Computed values

We ran r2SCAN meta-GGA on Y3Mg3CuGaAl (P-6) and found that its interband part of Im ε(ω) at a photon energy of 0.5 eV is 66, its interband part of Im ε(ω) at a photon energy of 0.75 eV is 41, its interband part of Im ε(ω) at a photon energy of 1 eV is 37, its interband part of Im ε(ω) at a photon energy of 1.25 eV is 30, its interband part of Im ε(ω) at a photon energy of 1.5 eV is 27 and its interband part of Im ε(ω) at a photon energy of 2 eV is 22.
We ran r2SCAN meta-GGA on TaAlGe (C2/c) and found that its interband part of Im ε(ω) at a photon energy of 3 eV is 14 and its interband part of Im ε(ω) at a photon energy of 5 eV is 18.
We ran r2SCAN meta-GGA on BaAu (Pnma) and found that its interband part of Im ε(ω) at a photon energy of 0.5 eV is 48, its interband part of Im ε(ω) at a photon energy of 0.75 eV is 36, its interband part of Im ε(ω) at a photon energy of 1 eV is 29, its interband part of Im ε(ω) at a photon energy of 1.25 eV is 20, its interband part of Im ε(ω) at a photon energy of 1.5 eV is 12 and its interband part of Im ε(ω) at a photon energy of 2 eV is 7.2.
We ran r2SCAN meta-GGA on Ni₁₀ZnP₃ (P3̄m1) and found that its interband part of Im ε(ω) at a photon energy of 3 eV is 11 and its interband part of Im ε(ω) at a photon energy of 5 eV is 6.5.
When NiRh₄Ir₅ (P4/mmm) is calculated with r2SCAN meta-GGA, the interband part of Im ε(ω) at a photon energy of 0.5 eV is 152, the interband part of Im ε(ω) at a photon energy of 0.75 eV is 83, the interband part of Im ε(ω) at a photon energy of 1 eV is 58, the interband part of Im ε(ω) at a photon energy of 1.25 eV is 47, the interband part of Im ε(ω) at a photon energy of 1.5 eV is 43 and the interband part of Im ε(ω) at a photon energy of 2 eV is 35.
When LaMg₅Sn₂ (Immm) is calculated with r2SCAN meta-GGA, the interband part of Im ε(ω) at a photon energy of 3 eV is 15 and the interband part of Im ε(ω) at a photon energy of 5 eV is 3.3.
When Ca₂AgGa₇ (P4̄m2) is calculated with r2SCAN meta-GGA, the interband part of Im ε(ω) at a photon energy of 0.5 eV is 19, the interband part of Im ε(ω) at a photon energy of 0.75 eV is 38, the interband part of Im ε(ω) at a photon energy of 1 eV is 23, the interband part of Im ε(ω) at a photon energy of 1.25 eV is 29, the interband part of Im ε(ω) at a photon energy of 1.5 eV is 25 and the interband part of Im ε(ω) at a photon energy of 2 eV is 26.
We ran r2SCAN meta-GGA on Ta₆W₅Al (Immm) and found that its interband part of Im ε(ω) at a photon energy of 3 eV is 18 and its interband part of Im ε(ω) at a photon energy of 5 eV is 18.
When Sc₅ZnSn₃ (P6₃/mcm) is calculated with r2SCAN meta-GGA, the interband part of Im ε(ω) at a photon energy of 0.5 eV is 48, the interband part of Im ε(ω) at a photon energy of 0.75 eV is 30, the interband part of Im ε(ω) at a photon energy of 1 eV is 21, the interband part of Im ε(ω) at a photon energy of 1.25 eV is 22, the interband part of Im ε(ω) at a photon energy of 1.5 eV is 24 and the interband part of Im ε(ω) at a photon energy of 2 eV is 18.
When Zr₃CuO (Cmcm) is calculated with r2SCAN meta-GGA, the interband part of Im ε(ω) at a photon energy of 0.5 eV is 50, the interband part of Im ε(ω) at a photon energy of 0.75 eV is 28, the interband part of Im ε(ω) at a photon energy of 1 eV is 24, the interband part of Im ε(ω) at a photon energy of 1.25 eV is 28, the interband part of Im ε(ω) at a photon energy of 1.5 eV is 27 and the interband part of Im ε(ω) at a photon energy of 2 eV is 22.
We ran r2SCAN+rVV10 on Ba₃AgO (C2/m) and found that its interband part of Im ε(ω) at a photon energy of 3 eV is 4.1 and its interband part of Im ε(ω) at a photon energy of 5 eV is 3.5.
We ran r2SCAN meta-GGA on Ca₃Mg₂Al₄ (C2/m) and found that its interband part of Im ε(ω) at a photon energy of 0.5 eV is 23, its interband part of Im ε(ω) at a photon energy of 0.75 eV is 20, its interband part of Im ε(ω) at a photon energy of 1 eV is 25, its interband part of Im ε(ω) at a photon energy of 1.25 eV is 45, its interband part of Im ε(ω) at a photon energy of 1.5 eV is 43 and its interband part of Im ε(ω) at a photon energy of 2 eV is 20.
When Ti₁₀BSb₆ (P3̄1m) is calculated with r2SCAN meta-GGA, the interband part of Im ε(ω) at a photon energy of 3 eV is 14 and the interband part of Im ε(ω) at a photon energy of 5 eV is 11.
We ran r2SCAN meta-GGA on VCo₅Ga₂ (I4/mmm) and found that its interband part of Im ε(ω) at a photon energy of 3 eV is 18 and its interband part of Im ε(ω) at a photon energy of 5 eV is 7.3.
When Mg₃Ag₂Zn₂P₄ (P3̄m1) is calculated with r2SCAN meta-GGA, the interband part of Im ε(ω) at a photon energy of 3 eV is 17 and the interband part of Im ε(ω) at a photon energy of 5 eV is 11.
When Zr4Ir7Ga6 (Im-3m) is calculated with r2SCAN meta-GGA, the interband part of Im ε(ω) at a photon energy of 3 eV is 22 and the interband part of Im ε(ω) at a photon energy of 5 eV is 11.